[MACE-MPA-0 (machine-learned potential)] B3 C1 Nb2 Zr2 (space group Cmmm, #65): modulus of rigidity (Hill average) = 142.1 GPa, Young's modulus (Voigt–Reuss–Hill average) = 355.5 GPa, VRH Poisson's ratio = 0.251, polycrystalline longitudinal elastic wave velocity vl = 8.101 km s⁻¹, polycrystalline shear wave velocity = 4.673 km s⁻¹, Debye temperature derived from elastic moduli = 654.2 K
[MACE-MPA-0+D3(BJ) (machine-learned potential)] Al4 As2 Ge1 Se1 (space group I4̄2m, #121): modulus of rigidity (Hill average) = 31.22 GPa, Young's modulus (Voigt–Reuss–Hill average) = 83.01 GPa, single-crystal elastic constant C11 = 112.4 GPa, single-crystal elastic constant C12 = 70.49 GPa, single-crystal elastic constant C13 = 65.76 GPa, single-crystal elastic constant C33 = 103.5 GPa